At the PBEsol level, KMgCuSe₂ (space group P2/c) shows a conduction-band effective mass of 0.34 mₑ.